Simulation summary

Pb3S4Sn in R-3m, no. 166, neutral antisite Sn on the Pb sublattice (site 1 of 2), 32-atom supercell, elemental reference states
functional: DFT (LDA)
remark: doubtful: it includes the strain energy of another functional's geometry
defect formation energy: 0.20 eV

AsGa3InSb3 in Cm, no. 8, neutral Sb monovacancy (next to 5 Ga and 2 Sb), 32-atom supercell, elemental reference states
functional: DFT-r2SCAN
defect formation energy: 0.34 eV

Cd3S7Zn4 in Cm, no. 8, neutral S interstitial, 28-atom supercell, elemental reference states
functional: DFT-PBEsol
defect formation energy: 1.54 eV

Cd2Zn3S3Se2 in Cm, neutral Cd vacancy (next to 1 S and 3 Se), 30-atom cell, from the pure elements
functional: r2SCAN+rVV10
remark: doubtful: it includes the strain energy of another functional's geometry
defect formation energy: 3.24 eV

In5AlN2As4 in P3m1, neutral In vacancy (site 4 of 5), 36-atom cell, from the pure elements
functional: DFT (LDA)
remark: doubtful: it includes the strain energy of another functional's geometry
defect formation energy: 1.94 eV

CsRbTeSe in P3m1, neutral Se vacancy, 36-atom cell, from the pure elements
functional: DFT-PBEsol
defect formation energy: 0.76 eV

tetragonal GeP in I4mm, neutral P vacancy, 32-atom cell, Ge-rich
functional: DFT-r2SCAN
remark: doubtful
defect formation energy: 1.42 eV

IrLa2Ni4Sb3 in P-4m2, no. 115, neutral La monovacancy, 30-atom supercell, elemental reference states
functional: PET-OMat-S (machine-learned potential)
defect formation energy: 3.99 eV

Ni2Rh5 in I4/mmm, no. 139, neutral Rh monovacancy (site 3 of 3), supercell size: 35 atoms, chemical potential limit: Ni-rich
functional: optPBE-vdW
remark: doubtful: it includes the strain energy of another functional's geometry
defect formation energy: 1.33 eV

Ba6In2O in P21/c, no. 14, neutral Ba monovacancy (site 2 of 3), 36-atom supercell, elemental reference states
functional: DFT-r2SCAN
defect formation energy: 0.88 eV

Ba2Au5As3 in P-4m2, neutral Au-on-Ba antisite, 30-atom cell, from the pure elements
functional: DFT-PBEsol
defect formation energy: 3.51 eV

IrNi2PdSi2 in P4mm, no. 99, neutral antisite Pd on the Ni sublattice, 24-atom supercell, elemental reference states
functional: DFT-PBEsol
defect formation energy: 0.49 eV

B4Ir4RhY2 in Fmmm, no. 69, neutral antisite Rh on the Ir sublattice (site 1 of 2), 33-atom supercell, elemental reference states
functional: MACE-MPA-0 (machine-learned potential)
defect formation energy: -0.11 eV

NbW2Mo5 in I4/mmm, neutral Mo vacancy (next to 2 Mo, 2 Nb and 4 W), 32-atom cell, from the pure elements
functional: DFT-HSE06
remark: doubtful: it includes the strain energy of another functional's geometry
defect formation energy: 4.09 eV

CdSe2Zn in I-42d, no. 122, neutral antisite Cd on the Zn sublattice, 32-atom supercell, elemental reference states
functional: TM
remark: doubtful: it includes the strain energy of another functional's geometry
defect formation energy: 0.17 eV

Ge2S3Sb in P-1, no. 2, neutral Sb monovacancy, 36-atom supercell, elemental reference states
functional: rVV10
defect formation energy: 0.30 eV